compound; space group; system; method; remark; IP [eV]
In8Te2Se3S3; -; neutral Te vacancy (V_Te) (site 2 of 2) in a sheet, 32-atom cell; r2SCAN; doubtful; 5.63
RhTeBr; -; O on the Br site (O_Br) in a sheet, 1 in 12; r2SCAN; -; 5.63
MgSb2F8; C2/m, No. 12; nanosheet, 1 layer; PBEsol+D3(BJ); -; 6.78
In3GaTe2Se2; -; nanosheet; PBEsol+D3(BJ); doubtful; 5.42
RhPoBr; C2/m, No. 12; nanosheet, 1 layer; r2SCAN+rVV10; -; 5.29
In5N4P(11-20) slab; R3m, No. 160; 3.6 Å film; LDA; -; 5.64
NaCaClBr2(100) slab; Cmcm, No. 63; 8.2 Å film; HSEsol; -; 7.00
Ge3SSeTe(010) slab; Cm, No. 8; 4.0 Å film; LDA; -; 5.04